clean (100)-oriented TiN surface, reaction RuCp2 → C10H9Ru* + H* (by C-H scission, with the H going to the surface's N; RuCp2 = bis(cyclopentadienyl)ruthenium), surface cell area 1.16 nm², p = 10 Pa; transition-state theory on optB88-vdW//r2SCAN+rVV10 (remark: r2SCAN+rVV10 missed its lab check on sticking probabilities; the product can fall back, so it assumes a further step that takes 1 s; with estimated vibrations); log₁₀ of the net reaction rate per surface site (s⁻¹) at 150 °C, side reactions ignored -11.7; log₁₀ of the net reaction rate per surface site (s⁻¹) at 250 °C, side reactions ignored -11.8; log₁₀ of the net reaction rate per surface site (s⁻¹) at 350 °C, side reactions ignored -11.8; log₁₀ of the net reaction rate per surface site (s⁻¹) at 450 °C, side reactions ignored -11.8
amorphous Al<sub>2</sub>O<sub>3</sub> with 7.2 OH per 100 Å² of surface, reaction [C5H7O2]* + Mo(MeCp)(CO)2(NO) → [C5H7O2]Mo(MeCp)(CO)(NO)* + CO (Mo(MeCp)(CO)2(NO) = dicarbonyl(methylcyclopentadienyl)(nitrosyl)molybdenum) at a full inhibitor layer of acetylacetone (enol) (bound by Hacac + OH* → C5H7O2* + H2O; 3.6 per nm²), less one molecule per cell,, surface cell area 1.11 nm², p = 10 Pa; transition-state theory on ωB97M-V//r2SCAN+rVV10 (remark: not checked against measurements; an unconfirmed saddle; one patch of a glass that a learned potential made; the slab has a lower form; with estimated vibrations); log₁₀ of the net reaction rate per surface site (s⁻¹) at 150 °C, side reactions ignored -20.7; log₁₀ of the net reaction rate per surface site (s⁻¹) at 250 °C, side reactions ignored -17.3; log₁₀ of the net reaction rate per surface site (s⁻¹) at 350 °C, side reactions ignored -14.9
amorphous SiO<sub>2</sub> with 4.1 OH per 100 Å² of surface, reaction O-H* + Hf(OtBu)4 → O-Hf(OtBu)3* + tBuOH (Hf(OtBu)4 = tetrakis(tert-butoxo)hafnium) at a full inhibitor layer of butylphosphonic acid (bound by BuPO3H2 + OH* → PC4H10O3* + H2O; 3.4 per nm²), surface cell area 1.45 nm², p = 10 Pa; transition-state theory on optB88-vdW//r2SCAN+rVV10 (remark: not checked against measurements; crowded by its periodic images; from a constrained structure, not a true saddle; one patch of a glass that a learned potential made; other bonds change too; the final products' energy is unknown; the slab has a lower form; with estimated vibrations); log₁₀ of the net reaction rate per surface site (s⁻¹) at 150 °C, side reactions ignored -74.9; log₁₀ of the net reaction rate per surface site (s⁻¹) at 250 °C, side reactions ignored -62.1; log₁₀ of the net reaction rate per surface site (s⁻¹) at 350 °C, side reactions ignored -53.5
Cu(111) (clean surface), reaction [C2H5S]* + Ru(EtCp)2 → EtCp* + [C2H5S]Ru(EtCp) (Ru(EtCp)2 = bis(ethylcyclopentadienyl)ruthenium) at a full inhibitor layer of ethanethiol (bound by EtSH → C2H5S* + ½ H2; 6.1 per nm²), surface cell area 1.48 nm², p = 10 Pa; transition-state theory on rev-vdW-DF2//r2SCAN+rVV10 (remark: not checked against measurements; a higher saddle may lie on the way; a surface atom is drawn up, over an unknown barrier; an inhibitor lifts off the surface, over an unknown barrier; from a constrained structure, not a true saddle; with estimated vibrations); log₁₀ of the net reaction rate per surface site (s⁻¹) at 150 °C, side reactions ignored -44.2; log₁₀ of the net reaction rate per surface site (s⁻¹) at 250 °C, side reactions ignored -35.1; log₁₀ of the net reaction rate per surface site (s⁻¹) at 350 °C, side reactions ignored -29.0
amorphous TiO<sub>2</sub> with 4.1 OH per 100 Å² of surface, reaction C3H9Si* + H2O → C3H10OSi + H* at a full inhibitor layer of (dimethylamino)trimethylsilane (bound by SiMe3(NMe2) + H* → SiC3H9* + C2H7N; 3.4 per nm²), surface cell area 1.46 nm², p = 10 Pa; transition-state theory on rev-vdW-DF2//r2SCAN+rVV10 (remark: r2SCAN+rVV10 missed its lab check on layers' densities and losses; one patch of a glass that a learned potential made; with estimated vibrations); log₁₀ of the net reaction rate per surface site (s⁻¹) at 150 °C, side reactions ignored -9.1; log₁₀ of the net reaction rate per surface site (s⁻¹) at 250 °C, side reactions ignored -7.2; log₁₀ of the net reaction rate per surface site (s⁻¹) at 350 °C, side reactions ignored -5.9; log₁₀ of the net reaction rate per surface site (s⁻¹) at 450 °C, side reactions ignored -5.0
amorphous WO<sub>3</sub>, OH coverage 4.1 nm⁻² (native WOx model), reaction O-H* + MoCp2H2 → O-MoH2(C5H5)* + CpH (MoCp2H2 = bis(cyclopentadienyl)dihydridomolybdenum), surface cell area 1.46 nm², p = 10 Pa; transition-state theory on HSE06-D3(BJ)//r2SCAN+rVV10 (remark: r2SCAN+rVV10 missed its lab check on sticking probabilities; one patch of a glass that a learned potential made); log₁₀ of the net reaction rate per surface site (s⁻¹) at 150 °C, side reactions ignored -4.1; log₁₀ of the net reaction rate per surface site (s⁻¹) at 250 °C, side reactions ignored -1.4; log₁₀ of the net reaction rate per surface site (s⁻¹) at 350 °C, side reactions ignored -0.5; log₁₀ of the net reaction rate per surface site (s⁻¹) at 450 °C, side reactions ignored 0.1
Ru(0001) (clean surface), reaction Hf(NMe2)4 → C8H23HfN4* + H* (by C-H scission; Hf(NMe2)4 = tetrakis(dimethylamido)hafnium) at a full inhibitor layer of trimethoxy(propyl)silane (bound by Si(nPr)(OMe)3 → SiC6H15O3* + ½ H2; 1.9 per nm²), less one molecule per cell,, surface cell area 1.57 nm², p = 10 Pa; transition-state theory on optB88-vdW//r2SCAN+rVV10 (remark: not checked against measurements; an unconfirmed saddle; assumes that the H is carried off; with estimated vibrations); log₁₀ of the net reaction rate per surface site (s⁻¹) at 150 °C, side reactions ignored 4.1; log₁₀ of the net reaction rate per surface site (s⁻¹) at 250 °C, side reactions ignored 4.1; log₁₀ of the net reaction rate per surface site (s⁻¹) at 350 °C, side reactions ignored 4.0
Si(100)-(2×1):H with one H per dimer atom, reaction Si-H* + HfCp(NMe2)3 → Si-Hf(C5H5)(NMe2)2* + HNMe2 (HfCp(NMe2)3 = (cyclopentadienyl)tris(dimethylamido)hafnium), surface cell area 1.18 nm², p = 10 Pa; transition-state theory on HSE06-D3(BJ)//r2SCAN+rVV10 (remark: r2SCAN+rVV10 missed its lab check on sticking probabilities); log₁₀ of the net reaction rate per surface site (s⁻¹) at 150 °C, side reactions ignored 0.0; log₁₀ of the net reaction rate per surface site (s⁻¹) at 250 °C, side reactions ignored -0.5; log₁₀ of the net reaction rate per surface site (s⁻¹) at 350 °C, side reactions ignored -0.8; log₁₀ of the net reaction rate per surface site (s⁻¹) at 450 °C, side reactions ignored -0.9
a-Si<sub>3</sub>N<sub>4</sub> with 4.3 NH<sub>2</sub>/nm² and 4.3 NH/nm², reaction N-H* + MoCl5 → N-MoCl4* + HCl at a full inhibitor layer of dichlorodimethylsilane (bound by SiMe2Cl2 + H* → SiC2H6Cl* + HCl; 2.6 per nm²), less one molecule per cell,, surface cell area 1.16 nm², p = 10 Pa; transition-state theory on optB88-vdW//r2SCAN+rVV10 (remark: not checked against measurements; its edge-sharing tetrahedra may be unusually reactive; one patch of a glass that a learned potential made; the slab has a lower form; with estimated vibrations); log₁₀ of the net reaction rate per surface site (s⁻¹) at 250 °C, side reactions ignored -0.3; log₁₀ of the net reaction rate per surface site (s⁻¹) at 400 °C, side reactions ignored -0.7; log₁₀ of the net reaction rate per surface site (s⁻¹) at 550 °C, side reactions ignored -0.9
bare W(110), reaction [C5H7O2]* + MoF6 → F* + [C5H7O2]MoF5* at a full inhibitor layer of acetylacetone (enol) (bound by Hacac → C5H7O2* + ½ H2; 2.7 per nm²), 1.48 nm² cell, gas at 10 Pa; transition-state theory on optB88-vdW//r2SCAN+rVV10 (remark: not checked against measurements; each molecule is taken to wait as the bound ion; from a constrained structure, not a true saddle; its electronic state is in doubt; the adsorbed precursor is ionized, so this holds only at about one per cell; the product can fall back, so it assumes a further step that takes 1 s; with estimated vibrations); log₁₀ of the net reaction rate per surface site (s⁻¹) at 250 °C, side reactions ignored -8.2; log₁₀ of the net reaction rate per surface site (s⁻¹) at 400 °C, side reactions ignored -8.6; log₁₀ of the net reaction rate per surface site (s⁻¹) at 550 °C, side reactions ignored -9.3
Mo(110) (clean surface), reaction Mo(PhEt)2 → C16H19Mo* + H* (by C-H scission; Mo(PhEt)2 = bis(ethylbenzene)molybdenum) at a full inhibitor layer of trimethoxy(propyl)silane (bound by Si(nPr)(OMe)3 → SiC5H13O2* + CH2O* + ½ H2; 2.0 per nm²), surface cell area 1.54 nm², p = 10 Pa; transition-state theory on rev-vdW-DF2//r2SCAN+rVV10 (remark: not checked against measurements; an unconfirmed saddle; assumes that the H is carried off; with estimated vibrations); log₁₀ of the net reaction rate per surface site (s⁻¹) at 150 °C, side reactions ignored -7.2; log₁₀ of the net reaction rate per surface site (s⁻¹) at 250 °C, side reactions ignored -6.3; log₁₀ of the net reaction rate per surface site (s⁻¹) at 350 °C, side reactions ignored -5.6
bare Co(0001), reaction MoO2Cl2 → MoO2Cl* + Cl* at a full inhibitor layer of acetic acid (bound by AcOH → C2H3O2* + ½ H2; 6.8 per nm²), less one molecule per cell,, 1.47 nm² cell, gas at 10 Pa; transition-state theory on rev-vdW-DF2//r2SCAN+rVV10 (remark: not checked against measurements; the inhibitors move aside, over an unknown barrier; the product can fall back, so it assumes a further step that takes 1 s; with estimated vibrations); log₁₀ of the net reaction rate per surface site (s⁻¹) at 250 °C, side reactions ignored -1.4; log₁₀ of the net reaction rate per surface site (s⁻¹) at 400 °C, side reactions ignored -4.1; log₁₀ of the net reaction rate per surface site (s⁻¹) at 550 °C, side reactions ignored -5.8
amorphous HfO<sub>2</sub> with 6.7 OH per 100 Å² of surface, reaction O-H* + Hf(MeCp)2Me(OMe) → O-Hf(MeCp)2(OMe)* + CH4 (Hf(MeCp)2Me(OMe) = methoxo(methyl)bis(methylcyclopentadienyl)hafnium) at a full inhibitor layer of acetic acid (bound by AcOH + OH* → C2H3O2* + H2O; 6.7 per nm²), less one molecule per cell,, surface cell area 1.19 nm², p = 10 Pa; transition-state theory on rev-vdW-DF2//r2SCAN+rVV10 (remark: not checked against measurements; a lower path may exist; a spectator ligand has slipped on or left its metal; a surface atom is drawn up, over an unknown barrier; an unconfirmed saddle; one patch of a glass that a learned potential made; with estimated vibrations); log₁₀ of the net reaction rate per surface site (s⁻¹) at 150 °C, side reactions ignored -18.7; log₁₀ of the net reaction rate per surface site (s⁻¹) at 250 °C, side reactions ignored -16.1; log₁₀ of the net reaction rate per surface site (s⁻¹) at 350 °C, side reactions ignored -14.3
Si0.5Ge0.5(100), with OH on each dimer's Si and H on its Ge, on alternate sides of the row, reaction Ge-H* + BuSH → Ge-SBu* + H2 (BuSH = butanethiol), 1.22 nm² cell, gas at 10 Pa; transition-state theory on ωB97M-V//r2SCAN+rVV10 (remark: r2SCAN+rVV10 missed its lab check on sticking probabilities; one random arrangement of the alloy; with estimated vibrations); log₁₀ of the net reaction rate per surface site (s⁻¹) at 150 °C, side reactions ignored -16.2; log₁₀ of the net reaction rate per surface site (s⁻¹) at 250 °C, side reactions ignored -13.3; log₁₀ of the net reaction rate per surface site (s⁻¹) at 350 °C, side reactions ignored -11.3; log₁₀ of the net reaction rate per surface site (s⁻¹) at 450 °C, side reactions ignored -9.9
4H-SiC(0001), with one H on each top Si atom, reaction Mo(CO)6 → Mo(CO)5* + CO, 0.98 nm² cell, gas at 10 Pa; transition-state theory on r2SCAN+rVV10 (remark: this method missed its lab check on sticking probabilities; on the hexagonally stacked one of this polytype's two terraces; the saddle may be that of another motion); log₁₀ of the net reaction rate per surface site (s⁻¹) at 150 °C, side reactions ignored -14.9; log₁₀ of the net reaction rate per surface site (s⁻¹) at 250 °C, side reactions ignored -11.8; log₁₀ of the net reaction rate per surface site (s⁻¹) at 350 °C, side reactions ignored -9.7; log₁₀ of the net reaction rate per surface site (s⁻¹) at 450 °C, side reactions ignored -8.1
bare TiSi<sub>2</sub>(001) in the C54 phase, reaction HfCl4 → HfCl3* + Cl* at a full inhibitor layer of bis(dimethylamino)dimethylsilane (bound by SiMe2(NMe2)2 → SiC4H12N* + C2H6N*; 1.3 per nm²), less one molecule per cell,, surface cell area 1.57 nm², p = 10 Pa; transition-state theory on r2SCAN+rVV10 (remark: not checked against measurements; no saddle was found; the product can fall back, so it assumes a further step that takes 1 s; the products lie above the transition state; the slab has a lower form; with estimated vibrations); log₁₀ of the net reaction rate per surface site (s⁻¹) at 150 °C, side reactions ignored -2.5; log₁₀ of the net reaction rate per surface site (s⁻¹) at 250 °C, side reactions ignored -2.0; log₁₀ of the net reaction rate per surface site (s⁻¹) at 350 °C, side reactions ignored -1.7